{"compound": "hydroxylated monoclinic HfO2(-111), with 2.3 terminal OH and 2.3 bridging OH per nm²", "system": "surface Hf atom (bonded to 7 O and H; 2.0 Å below the adsorbate-free surface's top heavy atom) beside intact adsorbed trisilylamine, coverage 0.76 per nm²", "method": "PBEsol ΔSCF on r2SCAN+rVV10 geometries", "remark": "its lab check passed, but had no case like this; its calibration, in a metal, may not carry over; less sure for a transition metal in a compound", "binding energy Eb of the hafnium 4f7/2 level with respect to the vacuum level of the surface without adsorbates (calibrated to one measured line) [eV]": 21.13}
{"compound": "glassy Ga2O3", "system": "O atom (bonded to 4 Ga at 1.95 to 2.22 Å), defect-free quenched configuration #3", "method": "LAK on r2SCAN geometries", "remark": "such values missed their lab check; a learned potential made the glass", "¹⁷O quadrupolar coupling constant C_Q [MHz]": 4.39}
{"compound": "gaseous CrH", "system": "name: chromium monohydride", "method": "binary-encounter-Bethe (BEB) theory on Hartree-Fock orbitals with an ωB97M-V threshold", "remark": "not checked against measurements; Hartree-Fock's electronic state may differ from DFT's", "electron-impact TICS at 50 eV [Å²]": 4.53, "electron-impact TICS at 70 eV [Å²]": 4.55, "electron-impact TICS at 100 eV [Å²]": 4.33, "electron-impact TICS at 200 eV [Å²]": 3.48, "electron-impact TICS at 500 eV [Å²]": 2.13, "electron-impact TICS at 1000 eV [Å²]": 1.33}
{"compound": "perovskite SrTiO3 with 1 La for Sr and 1 Al for Ti in 4 formula units", "system": "lowest arrangement found, (111) film at +2% biaxial strain, space group P1", "method": "DFT-LDA", "remark": "not checked against measurements; for one orientation of the dopants", "strain energy relative to the unstrained cell [meV per formula unit]": 50.9, "in-plane stress (σxx + σyy)/2 (tensile positive) [GPa]": 7.2}
{"compound": "α-aluminum oxide", "system": "C_i", "method": "G0W0 from r2SCAN + r2SCAN relaxation energies", "remark": "a lower state may be missing; an unsure finite-size correction; the host's gap may be too narrow; not converged with the cell's size; not checked against measurements", "transition level (+4/+2) above Ev [eV]": 3.86}
{"compound": "reduced-density amorphous InGaZnO4 (ρ = 5.24 g cm⁻³)", "system": "O atom (bonded to 1 In, 1 Ga and 1 Zn; 3.68 Å from the defect) at an O vacancy holding two H (charge +2; as one H on metal and a hydroxyl; the missing O was bonded to 2 Ga and 1 Zn; nearest metals Ga at 1.9 Å, Ga at 1.9 Å, Zn at 2.6 Å, In at 3.6 Å and Ga at 3.8 Å)", "method": "r2SCAN meta-GGA", "remark": "not checked against measurements; a learned potential made the glass; without the cell's charged background, about 0.2 eV higher per unit of positive charge; with the core hole its sign may differ", "initial-state contribution to the O 1s binding energy shift from the average over O atoms in the defect-free film [eV]": 0.28, "O 1s binding energy shift in the initial-state approximation, relative to the same atom without the defect [eV]": 0.17}
{"compound": "PH3/Ir(111) adsorption system", "method": "rev-vdW-DF2", "remark": "some starts fell apart, so it may be short-lived", "shortest adsorbate-to-substrate P–Ir bond distance [Å]": 2.25, "internal P-H bond length of the adsorbate [Å]": 1.42}
{"compound": "MoO2Cl2 adsorbed on GaN(0001), with OH on three in four of the top Ga atoms and H2O on the rest", "system": "coverage 0.95 per nm², intact", "method": "HSE06-D3//r2SCAN+rVV10", "remark": "not checked against measurements; the slab has an unscreened polarization field; the surface is metastable, as it has a lower form; a bond of the surface opens", "adsorption energy (negative if bound) [eV]": -1.37}
{"compound": "the aqueous cleavage of the Si-C bond of Si(CH2SiH3)2F-CH2SiH3 (a cluster model of SiC or SiCO) by HF", "system": "3 further explicit waters, etchant at 1 mol/L, associative path", "method": "PBE0-D3(BJ)/SMD//B3LYP-D4", "remark": "this method missed its lab check; in ωB97M-V/SMD it lies below a neighboring minimum, so is no barrier from that side", "ΔG‡(TS1) relative to separated reactants (Si–F formation + 2 H transfers, 25 °C) [kJ/mol]": 62.6}
{"compound": "gas-phase reaction ZnEt2(thf) → ZnEt2 + THF", "system": "thf: tetrahydrofuran", "method": "ωB97M-V//PBE0-D3(BJ)", "remark": "not checked against measurements", "BDE_298 [kJ/mol]": 32.5, "ΔG_rxn at 298 K and 1 bar [kJ/mol]": -17, "ΔG_rxn at 500 K and 1 bar [kJ/mol]": -53, "ΔG_rxn at 700 K and 1 bar [kJ/mol]": -88}
{"compound": "monoclinic P21/c phase of ZrO2 with 3.12 cat.% Ge and an uncompensated O-vacancy site fraction of 3.12%", "system": "σ = 0, single SQS configuration, Zr31GeO62", "method": "DFT-LDA", "remark": "not checked against measurements", "smallest pseudocubic lattice constant [Å]": 5.081, "intermediate pseudocubic lattice parameter [Å]": 5.175, "longest cell edge in the pseudocubic setting [Å]": 5.250}
{"compound": "an extra F atom in amorphous Ti37Al27C36", "system": "in one cell, at the highest saddle of the easiest endless path, with nearby atoms Al 1.80, Al 1.81, Al 2.67 Å away", "method": "r2SCAN meta-GGA", "remark": "a learned potential made the glass", "partial charge on fluorine from Bader analysis [e]": -1.04, "approximate partial molar volume of fluorine (per atom) [Å3]": 11.3, "max. host atom displacement (Al moves most) [Å]": 0.44}
{"compound": "gaseous GeF(OH)⁻", "system": "doublet, anion of: fluoro(hydroxo)germanium", "method": "ωB97X-D3(BJ)", "mode 1 harmonic frequency (6 modes sorted low to high) [cm-1]": 179, "mode 2 harmonic frequency (6 modes sorted low to high) [cm-1]": 233, "mode 3 harmonic frequency (6 modes sorted low to high) [cm-1]": 492, "mode 4 harmonic frequency (6 modes sorted low to high) [cm-1]": 566, "mode 5 harmonic frequency (6 modes sorted low to high) [cm-1]": 849, "mode 6 harmonic frequency (6 modes sorted low to high) [cm-1]": 3863}
{"compound": "amorphous In-Zn oxide (In:Zn = 1:3)", "system": "In atom (bonded to 5 O; 2.57 Å from the defect) at interstitial H (charge -1; as a hydroxyl; nearest metals Zn at 2.4 Å, Zn at 2.4 Å, In at 2.5 Å, In at 2.6 Å and Zn at 3.4 Å)", "method": "r2SCAN meta-GGA", "remark": "not checked against measurements; a learned potential made the glass; it may ionize in a larger cell; metals trap two of the electrons, and in HSE06 such forms are almost never as stable as charge +1; without the cell's charged background, about 0.2 eV higher per unit of positive charge; with the core hole its sign may differ", "initial-state contribution to the In 1s binding energy shift from the average over In atoms in the defect-free film [eV]": 0.09, "In 1s binding energy shift in the initial-state approximation, relative to the same atom without the defect [eV]": 0.04}
{"compound": "loss of one Cl atom from adsorbed SiClCH2CHCH2 to the surface, forming SiCH2CHCH2* and Cl*, on Si-terminated NiSi2(111)", "method": "harmonic transition-state theory on r2SCAN+rVV10//rev-vdW-DF2", "remark": "the same calculation in rev-vdW-DF2 missed its lab check on barriers", "200 °C forward rate constant, log10(k/s⁻¹)": 5.3, "300 °C forward rate constant, log10(k/s⁻¹)": 6.6, "400 °C forward rate constant, log10(k/s⁻¹)": 7.5, "log10 of the reverse rate constant in s⁻¹ at 300 °C, per site at unit coverages": 5.8}
{"compound": "gas-phase reaction RuH2Cl⁻ → RuHCl + H⁻", "method": "ωB97M-V//ωB97X-D3(BJ)", "remark": "not checked against measurements; a ground state's spin is unsure", "ΔE of dissociation at 0 K [eV]": 4.19}
{"compound": "anatase TiO2 co-doped with 2 Ga on Ti and 2 Cl on O sites per 8 formula units", "system": "lowest-energy configuration found, zero stress, space group P21, axes of the ideal anatase cell with a ≤ b", "method": "DFT-LDA", "remark": "not checked against measurements; the anatase cell is probably only metastable", "cell parameter a [Å]": 3.766, "b-axis lattice constant [Å]": 3.766, "cell parameter along the c axis [Å]": 10.439, "unit-cell volume per formula unit (V/Z) [Å3]": 36.91, "largest deviation of α, β or γ from 90° [degrees]": 2.9}
{"compound": "gaseous CFClBr", "system": "name: bromochlorofluoromethyl radical", "method": "ωB97X-D3(BJ)", "Hirshfeld ρs(Cl)": 0.14, "Hirshfeld ρs(Br)": 0.14}
{"compound": "niobium arsenide", "space_group": "I41md, tetragonal", "system": "freestanding 1.18 nm (001) film, non-symmetric slab, 8 layers of atoms, niobium-terminated upper face decorated with ordered oxygen adatoms at an areal density of 8.3 nm⁻²", "method": "PBEsol on rescaled r2SCAN geometries", "DOS(EF) normalised by the number of atoms in the conductor [states/(eV atom)]": 0.323}
{"compound": "C2H4* dissociation to 2 CH2* on the Si termination of TaSi2(10-12)", "method": "harmonic transition-state theory on optB88-vdW//rev-vdW-DF2", "remark": "the same calculation in rev-vdW-DF2 missed its lab check on barriers; the surface itself rearranges", "200 °C forward rate constant, log10(k/s⁻¹)": 4.1, "300 °C forward rate constant, log10(k/s⁻¹)": 5.8, "400 °C forward rate constant, log10(k/s⁻¹)": 6.9, "log10 of the reverse rate constant in s⁻¹ at 300 °C, per site at unit coverages": 2.0, "log10 of the reaction probability per incident gas molecule at 300 °C": -3.1}
{"compound": "zirconium trialuminide", "space_group": "I4/mmm, tetragonal", "system": "random substitution of aluminum by zirconium, D023 phase, concentration of 8% on the Al sublattice, or 5.8 per 100 total lattice sites", "method": "GGA-PBEsol", "density [g/cc]": 4.41, "volume change relative to the perfect crystal with the same number of lattice sites (uncertainty at least 0.5 percentage points) [%]": 3.1}
{"compound": "reaction MoHCp2* → MoCp2* + H* on Mo(321)", "method": "harmonic transition-state theory on rev-vdW-DF2", "remark": "this method missed its lab check on barriers", "200 °C forward rate constant, log10(k/s⁻¹)": 12.5, "300 °C forward rate constant, log10(k/s⁻¹)": 12.5, "400 °C forward rate constant, log10(k/s⁻¹)": 12.6, "log10 of the reverse rate constant in s⁻¹ at 300 °C, per site at unit coverages": 10.3}
{"compound": "diamond cubic Si", "space_group": "Fd-3m", "system": "interstitial H next to interstitial O, charge -1, atom: Si with 4 Si at 2.32 to 2.35 Å and 1 O at 2.99 Å, 2.7 Å from the defect", "method": "HSE06 ΔSCF on r2SCAN geometries", "remark": "such values missed their lab check; one k-point can split like atoms by about 0.3 eV; the frozen core may make Si's shifts 10 to 20% too large", "ΔBE(Si 2p) vs. defect-free bulk [eV]": -0.79}
{"compound": "Co(0001) (clean surface)", "system": "bis(ethylcyclopentadienyl)ruthenium adsorbed on a full inhibitor layer of 3-hexyne (bound by hexyne → C6H9* + ½ H2; 3.4 per nm²), less one molecule per cell,, cell footprint 1.47 nm²", "method": "transition-state theory on optB88-vdW//r2SCAN+rVV10", "remark": "not checked against measurements; with estimated vibrations", "Arrhenius Ea for molecular desorption at 250 °C [eV]": 0.88, "log10[k_des,mol (s⁻¹)] at 150 °C": 7.7, "log10[k_des,mol (s⁻¹)] at 250 °C": 9.7, "log10[k_des,mol (s⁻¹)] at 350 °C": 11.1}